DFT results

crystal; symmetry; case; theory; remark; result
the gas-phase dissociative electron attachment e⁻ + HfCl(OH)3 → Hf(OH)3⁻ + Cl; -; -; r2SCAN-D4//ωB97X-D3(BJ); not checked against measurements; thermochemical threshold energy at 0 K 5.02 eV
gas-phase reaction Ru(EtCp)(dmpd) + Si(OH)(NH2)3 → Ru(OSi(NH2)3)(EtCp) + Hdmpd; -; "second reactant: a molecular model of a silanol on nitride; surface modeled: silicon nitride; Hdmpd: 2,4-dimethyl-1,3-pentadiene, dmpd: 2,4-dimethylpentadienyl"; PW6B95-D3(BJ)//ωB97X-D3(BJ); "not checked against measurements; the new group bends back onto the metal, which a surface may not allow"; reaction enthalpy at 298 K 112.0 kJ/mol
gas-phase reaction SiHCl3 → SiHCl2 + Cl; -; -; optB88-vdW//PBE0-D3(BJ); not checked against measurements; reaction enthalpy at 298 K 438.4 kJ/mol
ligand-dissociation step Rh(cyclo[C(CH2)CHCHCHCH])* ⟶ Rh* + cyclo[C(CH2)CHCHCHCH]* at the Rh(211) surface; -; -; rev-vdW-DF2; -; "Rh-C distance in the transition state (breaking bond) 2.44 Å; magnitude of the transition state's imaginary frequency (rigid slab) 74 cm-1; net Bader charge on the adsorbate in the transition state -0.21 e; zero-point correction to the forward barrier -0.01 eV"
WCoB; #62; crystal structure from r2SCAN, cell edges b, a, c in order of increasing length; DFT-PBEsol; -; mean Fermi velocity 2.74 ×10⁵ m/s
H2O adsorbed on hydroxylated wurtzite ZnO(10-10), with 3.0 terminal OH, 3.0 bridging OH and 3.0 H2O per nm²; -; 0.75 intact molecules per nm²; r2SCAN+rVV10; -; "shortest hydrogen bond (O-H···O, from the surface's H to the acceptor) 1.61 Å; largest change in O-H bond length on adsorption 0.040 Å"
the aqueous reaction H2O2 + H16Si10 (SMILES [SiH2]1[SiH]2[SiH2][SiH]3[SiH2][SiH]1[SiH2][SiH]([SiH2]2)[SiH2]3) → H2O + H16OSi10 (SMILES O[Si]12[SiH2][SiH]3[SiH2][SiH]([SiH2][SiH]([SiH2]3)[SiH2]1)[SiH2]2); -; undissociated molecules at 1 mol/L in pure water, no explicit solvent; r2SCAN-D4/SMD//B3LYP-D4; checked against only a few measurements; Gibbs energy of reaction at 25 °C -391.7 kJ/mol
carbon; #227; substitutional Ir (Ir_C), lowest-energy configuration for each charge state; DFT-HSE06; -; "transition level above valence band (0/-1) 4.32 eV; pressure coefficient of the transition level's height above the valence band (0/-1) 3 meV/GPa; pressure coefficient of the transition level's depth below the conduction band (0/-1) 3 meV/GPa"